- PbSiC2 (space group R3m), (11-20) surface, 6.8 Å film: PBE ionization potential 3.81 eV
- cassiterite (stannic oxide), (001) facet, 8.0 Å thick film: PBEsol+D3 ionization potential 6.40 eV [lab value: SnO2 (P42/mnm): ionisation energy = 7.9 eV]
- Mg2ZnO3 (space group Immm), (010) surface, 4.3 Å film: PBE ionization potential 5.08 eV
- Cd$_2$MgS$_3$ (space group P3m1, No. 156), (11$\bar{2}$0) facet, 6.1 Å thick film: PBEsol ionization potential 6.00 eV